Computed values

According to r2SCAN+rVV10, monoclinic ordered In0.5Ga0.5Sb2 (Cm, monoclinic) has a crystal density of 5.98 g/cm3 and an energy relative to competing phases of 24 meV/atom.